Computed values

[r2SCAN] zinc-blende GaAs (space group F-43m), Ti migration by the interstitial mechanism, path: the lowest for long-range travel, charge +2: migration energy = 1.32 eV
[PBEsol] ruthenium (space group P63/mmc, no. 194), bound pair of Ru vacancies (remark: the same calculation in r2SCAN missed its lab check on diffusion in compounds, but not in pure metals): activation energy for migration within the ab plane = 1.29 eV, in-plane (basal) activation enthalpy of diffusion, ΔHf + ΔHm = 7.21 eV, migration barrier along c = 1.29 eV, activation energy for diffusion along c (formation + migration) = 7.21 eV
[PBEsol] Si vacancy on Ni-terminated δ-Ni2Si(100), non-reconstructed surface, lowest-γ termination (remark: the same calculation in r2SCAN missed its lab check on pure metals' adatoms; its lowest form is Ni vacancy plus Ni on Si's site; a lower path may exist): migration barrier parallel to [010] = 1.36 eV, effective diffusion barrier along [010], formation energy plus migration barrier, stoichiometric crystal at 300 °C = 2.89 eV, ETS − E(lowest metastable state) on the migration path along [010] = 1.34 eV, E_saddle (along [010], relative to the unreconstructed defect) = 1.16 eV, migration energy perpendicular to [010] = 2.67 eV, activation energy Q for diffusion transverse to [010], formation plus migration, at exact stoichiometry and 300 °C = 4.20 eV
[PBEsol on r2SCAN geometries] titanium nitride (space group Fm-3m, no. 225), migration of the Ti vacancy, self-diffusion (remark: not checked against measurements; activation energies built on it missed their lab check): migration barrier in all three dimensions = 4.00 eV
[PBEsol on r2SCAN geometries] nickel monosilicide (space group Pnma, no. 62), Ti diffusion via vacancies, replacing nickel, paired with a nickel vacancy, b the shortest and c the longest axis (remark: not checked against measurements; an upper bound; activation energies built on it missed their lab check): Em along [010] = 2.17 eV, upper bound on the barrier to 3D long-range migration, Em = 2.61 eV, highest saddle-point energy for solute jumps, relative to the most stable solute–vacancy pair = 0.72 eV
[PBEsol] hexagonal gallium nitride, diffusion of interstitial Ni, path: the lowest for long-range travel within one plane, charge 0 (remark: not checked against measurements): migration energy = 0.90 eV, activation volume for migration (positive when the barrier increases with pressure) = 0.8 Å³, strain derivative of the migration barrier for biaxial strain in the (001) plane (tensile positive) = 30 meV/%, lower limit over orientations of the slope of hopping barrier versus tensile strain, uniaxial loading along [100] = -13 meV/%, largest (most positive) strain coefficient of the migration energy among orientations, under uniaxial tension along [100] = 23 meV/%
[RPBE] the Ir adatom on Ir/Si-terminated MnP-type IrSi(010), ideal cut (remark: the same calculation in r2SCAN missed its lab check on pure metals' adatoms; the perfect crystal would probably distort at 0 K; this ideal face wouldn't be stable in equilibrium; the crystal distorts easily, so it may depend on the cell): migration barrier parallel to [100] = 1.17 eV
[HSE06 on r2SCAN geometries] tantalum carbide (space group Fm-3m, no. 225), Ru diffusion via vacancies, on the C sublattice, in a pair with one C vacancy (remark: not checked against measurements; a hybrid on so coarse a k-mesh is unreliable in a metal; activation energies built on it missed their lab check): migration barrier in all three dimensions = 2.85 eV
[RPBE on r2SCAN geometries] zirconium (space group P63/mmc, no. 194), W diffusion via vacancies, on the Zr sublattice, in a pair with one Zr vacancy (remark: not checked against measurements): barrier to migration parallel to the (001) plane = 0.81 eV, upper bound on the barrier to 3D long-range migration, Em = 0.97 eV, highest saddle-point energy for solute jumps, relative to the most stable solute–vacancy pair = 0.81 eV, solute–vacancy binding enthalpy at 0 K (positive when the pair is bound) = 0.17 eV
[r2SCAN] Pt2Al3 (space group P-3m1, no. 164), Pt self-interstitial (remark: this method missed its lab check on diffusion in compounds): activation energy for migration within the ab plane = 2.31 eV, activation enthalpy of diffusion perpendicular to c, ΔHf + ΔHm, at stoichiometry and 300 °C = 3.79 eV
[PBEsol] the Cu adatom on fcc Cu(311), ideal cut (remark: the same calculation in r2SCAN missed its lab check): migration barrier parallel to [0-11] = 0.35 eV, Q (E_form + E_mig, diffusion ∥ [0-11]) = 0.60 eV, migration energy perpendicular to [0-11] = 1.00 eV, sum of the formation and migration energies for diffusion across [0-11] = 1.25 eV
[RPBE+D4] diffusion of the Co vacancy in bulk CoSi2 (remark: the same calculation in r2SCAN missed its lab check; its dispersion energy is unsure): Em = 2.80 eV
[PBEsol] Ir vacancy diffusion along the Σ3(111)[1-10] symmetric tilt grain boundary in CsCl-type IrAl (remark: not checked against measurements): Em along [1-10] = 2.01 eV, Em along [11-2] = 2.01 eV, migration barrier along the easiest direction, referenced to bulk = -2.57 eV, migration barrier in the easiest direction minus the bulk's, plus the segregation energy = -1.49 eV
[r2SCAN] diffusion of the Sc self-interstitial in bulk L12 Al3Sc (remark: not checked against measurements; the defect's lowest form includes an antisite, and might come apart; a path might leave an antisite behind): Em = 0.80 eV
[PBEsol] Ta adatom on TaSi2(10-10) (C40 structure, Si-terminated), outermost atoms shifted to the lowest-energy configuration found without enlarging the as-cut cell (remark: the same calculation in r2SCAN missed its lab check on pure metals' adatoms; its lowest form is Ta on Si's site plus Si adatom; a lower path may exist; this form of the face wouldn't be stable in equilibrium): migration energy perpendicular to [010] = 2.20 eV, activation energy Q for diffusion transverse to [010], formation plus migration, at exact stoichiometry and 300 °C = 3.75 eV, energy difference ΔE (saddle point minus unreconstructed defect) for the path across [010] = 1.70 eV
[r2SCAN] nickel monoaluminide (space group Pm-3m, no. 221), Al_Ni-V_Ni pair (remark: this method missed its lab check on diffusion in compounds): migration energy = 2.42 eV, Q (formation plus migration), stoichiometric crystal at 300 °C = 5.22 eV
[PBEsol] ruthenium monosilicide (space group Pm-3m, no. 221), Ru_Si-V_Si pair (remark: the same calculation in r2SCAN missed its lab check on diffusion in compounds): migration energy = 1.91 eV, Q (formation plus migration), stoichiometric crystal at 300 °C = 6.90 eV
[r2SCAN] cubic gallium phosphide, diffusion of interstitial N, path: the lowest for long-range travel, charge 0 (remark: not checked against measurements): migration energy = 1.42 eV, activation volume for migration (positive when the barrier increases with pressure) = -0.8 Å³, biaxial strain sensitivity of the activation energy for migration, (001) plane, tension positive, signed minimum over orientations = -48 meV/%, biaxial strain sensitivity of the activation energy for migration, (001) plane, tension positive, signed maximum over orientations = 111 meV/%, lower limit over orientations of the slope of hopping barrier versus tensile strain, uniaxial loading along [110] = -24 meV/%, largest (most positive) strain coefficient of the migration energy among orientations, under uniaxial tension along [110] = 70 meV/%
[PBEsol] diffusion of the Si self-interstitial along the (114)[1-10] symmetric tilt grain boundary in C11b WSi2 (remark: not checked against measurements; may depend on the cell's width): Em along [22-1] = 1.33 eV, migration barrier along the easiest direction, referenced to bulk = -0.19 eV, migration barrier in the easiest direction minus the bulk's, plus the segregation energy = -4.32 eV
[PBEsol] A-type lanthanum oxide, diffusion of interstitial K, path: the lowest for long-range travel within one plane, charge +1 (remark: not checked against measurements): migration energy = 1.35 eV, activation volume for migration (positive when the barrier increases with pressure) = 23.7 Å³, strain derivative of the migration barrier for biaxial strain in the (001) plane (tensile positive) = 308 meV/%, lower limit over orientations of the slope of hopping barrier versus tensile strain, uniaxial loading along [100] = 8 meV/%, largest (most positive) strain coefficient of the migration energy among orientations, under uniaxial tension along [100] = 128 meV/%
[RPBE] niobium (space group Im-3m, no. 229), diffusion of interstitial O, path: the lowest for long-range travel (remark: an unconfirmed saddle): migration energy = 0.93 eV
[r2SCAN] fcc rhodium, diffusion of the Ni_{Rh}-V_{Rh} complex, path: the lowest for long-range travel: migration energy = 1.58 eV
[PBEsol] Al2Y (space group Fd-3m, no. 227), Y self-interstitial (remark: the same calculation in r2SCAN missed its lab check on diffusion in compounds; its lowest form is Y on Al's site plus Al interstitial; a lower path may exist): migration energy = 1.37 eV, Q (formation plus migration), stoichiometric crystal at 300 °C = 5.97 eV, diffusion barrier with the lowest metastable state along the pathway as the energy zero = 0.21 eV
[RPBE on r2SCAN geometries] zirconium nitride (space group Fm-3m, no. 225), Ti diffusion via vacancies, on the Zr sublattice, in a pair with one Zr vacancy (remark: not checked against measurements; activation energies built on it missed their lab check): migration barrier in all three dimensions = 3.66 eV, highest saddle-point energy for solute jumps, relative to the most stable solute–vacancy pair = 3.18 eV